CaAgGaSb2 (P3m1), ε_biax = +1% in the (0001) plane
functional: MACE-MPA-0 (machine-learned potential)
total energy per atom referenced to zero strain: 1.326 meV atom⁻¹
average in-plane normal stress (+ tensile, − compressive): 0.745 GPa

MgZnCl4 (P-4m2), -2% uniaxial strain along [110]
functional: rev-vdW-DF2
total energy per atom referenced to zero strain: 0.370 meV atom⁻¹
σ_uniaxial (tensile > 0): -0.215 GPa

PtSe2, isolated sheet, in-plane uniaxial ε = +1%, ⊥ shortest lattice translation
functional: DFT (r2SCAN)
total energy per atom referenced to zero strain: 0.905 meV atom⁻¹
uniaxial stress as force per unit width (positive for tension): 0.754 N/m
hole conductivity effective mass (directional harmonic mean): 2.613 mₑ

MgNd (P4/mmm), (001)-plane biaxial strain: +2%, cell clamped out of plane
functional: PET-OMat-S (machine-learned potential)
total energy per atom referenced to zero strain: 5.564 meV atom⁻¹
average in-plane normal stress (+ tensile, − compressive): 1.464 GPa